DFT results

Crystal  Space group  System  Theory  Remark  Length of each of the 2 shortest Er–Si contacts, counting neighbors of Er and of its unrelaxed position [angstrom]  Longitudinal force constant between Er and each of the 2 nearest Si atoms neighboring it or its starting site [eV/Å²]  Length of each of the 4 shortest Er–C contacts, counting neighbors of Er and of its unrelaxed position [angstrom]  Longitudinal force constant between Er and each of the 4 nearest C atoms neighboring it or its starting site [eV/Å²]  Er–Si distance (3rd to 4th nearest Si among the neighbors of Er and of its initial site) [angstrom]  Stretching constant k(Er–Si) for the 3rd–4th nearest Si among atoms neighboring Er or its starting site [eV/Å²]
3C-SiC  F-43m  Er on C's site, charge +3, Er relaxed off the site, like an interstitial beside a vacancy  GGA-PBEsol  from a small supercell, whose images affect the defect strongly  2.45  13.6  2.49  2.4  2.78  6.0